Calculated properties

SrRh6Sn3As [P-6m2] / HSE / average DOS within approximately ±0.4 eV of the Fermi level: 0.332 states/eV per atom
TiVGe [P4/nmm], Sn substituting for Ge, 1 in 8 / OFR2 / average DOS within approximately ±0.4 eV of the Fermi level: 0.634 states/eV per atom
trigonal Zr₂TaNbTe₈ [P-3m1, no. 164], selenium substituting for tellurium (site 1 of 4), 1/24 substitution / r²SCAN+SOC / average DOS within approximately ±0.4 eV of the Fermi level: 0.482 states/eV per atom
tetragonal Nb₈N [P4₂/mnm, no. 136], sulfur substituting for nitrogen, 1/4 substitution / AM05 / average DOS within approximately ±0.4 eV of the Fermi level: 0.863 states/eV per atom
hexagonal W₂Cr₂CN₃ [P-6m2, no. 187] / GGA-PBEsol / average DOS within approximately ±0.4 eV of the Fermi level: 0.549 states/eV per atom / VRH shear modulus G: 228.5 GPa / Young's modulus E in the Hill approximation: 570.3 GPa / C11: 692.9 GPa / C12: 172.6 GPa / C13: 210.0 GPa
tetragonal CrFePt₆ [P4/mmm, no. 123], zinc substituting for iron, 1/4 substitution / r²SCAN / average DOS within approximately ±0.4 eV of the Fermi level: 0.921 states/eV per atom / spin polarisation near the Fermi level: 32.31 % / total spin moment m_s of the cell: 27.15 μ_B / maximum atom-resolved spin moment: 3.539 μ_B
trigonal ZrTiSe₃Te [P3m1, no. 156] / vdW-DF2 (remark: doubtful) / average DOS within approximately ±0.4 eV of the Fermi level: 0.307 states/eV per atom
trigonal La₃Pt₉AlB₂ [P-3m1, no. 164], lutetium substituting for lanthanum (6-fold site), 1/6 substitution / HSE / average DOS within approximately ±0.4 eV of the Fermi level: 0.222 states/eV per atom
tetragonal Sc₄O₅ [I4/m, no. 87], neutral interstitial hydrogen atom, cell size N_atoms = 36 / SOGGA11 / average DOS within approximately ±0.4 eV of the Fermi level: 0.297 states/eV per atom
tetragonal CaCu₆As₂ [P4/mmm, no. 123], neutral native arsenic interstitial, cell size N_atoms = 36 / HSE / average DOS within approximately ±0.4 eV of the Fermi level: 0.236 states/eV per atom
monoclinic Sc₆Te₃SeS₂ [C2/m, no. 12], chlorine substituting for sulfur, dopant: Cl, 25% / GGA-PBEsol / average DOS within approximately ±0.4 eV of the Fermi level: 0.466 states/eV per atom
HfTaFe4 [F-43m] / HISS / average DOS within approximately ±0.4 eV of the Fermi level: 0.326 states/eV per atom / spin polarisation near the Fermi level: 75.75 % / VRH shear modulus G: 84.47 GPa / Young's modulus E in the Hill approximation: 215.2 GPa / C11: 291.6 GPa / C12: 92.00 GPa